## monoclinic TiF<sub>3</sub> (Pm, No. 6)
r2SCAN+U results
total magnetic moment per atom: 0.25 μB per atom

## monoclinic AlPtRh<sub>4</sub>Mn<sub>2</sub>B<sub>2</sub> (P2/m, No. 10)
DFT (r2SCAN) results
total magnetic moment per atom: 0.00 μB per atom

## triclinic Ge<sub>2</sub>H<sub>7</sub>Cl<sub>3</sub> (P1, No. 1)
rev-vdW-DF2 results
total magnetic moment per atom: 0.00 μB per atom

## orthorhombic CrTaScB<sub>6</sub> (Pmma, No. 51)
DFT-PBE results
total magnetic moment per atom: 0.00 μB per atom

## CsAlGe2S6 (No. 1)
DFT-PBE results
total magnetic moment per atom: 0.00 μB per atom

## tetragonal PtLu<sub>2</sub>BaO<sub>5</sub> (P4/mbm, No. 127)
DFT (r2SCAN) results
total magnetic moment per atom: 0.00 μB per atom

## hexagonal ZnHgHf (P6<sub>3</sub>/mmc, No. 194)
DFT (r2SCAN) results
total magnetic moment per atom: 0.00 μB per atom

## Rb2W3Mo3Te6 (P-6)
r2SCAN+rVV10 results
total magnetic moment per atom: 0.00 μB per atom

## trigonal CoLuTeO<sub>6</sub> (P312, No. 149)
hybrid DFT (HSE06) results
total magnetic moment per atom: 0.00 μB per atom

## orthorhombic Ta<sub>2</sub>BaO<sub>6</sub> (Pbam, No. 55)
DFT (r2SCAN) results
total magnetic moment per atom: 0.00 μB per atom

## rhombohedral Sr<sub>2</sub>NI (R-3m, No. 166)
DFT-PBE results
total magnetic moment per atom: 0.00 μB per atom

## monoclinic MnTlO<sub>2</sub> (C2/m, No. 12)
r2SCAN+U+rVV10 results
total magnetic moment per atom: 0.00 μB per atom

## hexagonal NbKCl<sub>3</sub> (P6<sub>3</sub>/mmc, No. 194)
DFT (r2SCAN) results
total magnetic moment per atom: 0.00 μB per atom

## tetragonal Pd<sub>2</sub>SrO<sub>4</sub> (I4<sub>1</sub>/a, No. 88)
DFT (r2SCAN) results
total magnetic moment per atom: 0.29 μB per atom

## tetragonal MnNi<sub>2</sub>Mg<sub>2</sub>F<sub>10</sub> (P4<sub>2</sub>/mnm, No. 136)
r2SCAN+U results
remark: the magnetic order is undecided
total magnetic moment per atom: 0.00 μB per atom

## hexagonal NbSi<sub>2</sub>
DFT-PBE results
total magnetic moment per atom: 0.00 μB per atom

## La3Sn3As2 (Cmcm)
DFT (r2SCAN) results
total magnetic moment per atom: 0.00 μB per atom

## tetragonal Fe<sub>2</sub>ScGe<sub>2</sub> (I4/mmm, No. 139)
DFT (r2SCAN) results
total magnetic moment per atom: 1.05 μB per atom

## hexagonal Pt<sub>2</sub>GdB (P6<sub>2</sub>22, No. 180)
DFT (r2SCAN) results
total magnetic moment per atom: 1.78 μB per atom

## monoclinic Hf<sub>5</sub>Lu<sub>2</sub>Ba<sub>5</sub>O<sub>18</sub> (Pm, No. 6)
hybrid DFT (HSE06) results
total magnetic moment per atom: 0.00 μB per atom

## Al2TiVO6 (P1)
r2SCAN+U results
total magnetic moment per atom: 0.30 μB per atom

## BiAgCs<sub>2</sub>Cl<sub>6</sub> double perovskite
DFT (r2SCAN) results
total magnetic moment per atom: 0.00 μB per atom

## PbPtO2 (Imma)
hybrid DFT (HSE06) results
total magnetic moment per atom: 0.00 μB per atom

## LiY2H6 (Immm)
DFT (r2SCAN) results
total magnetic moment per atom: 0.00 μB per atom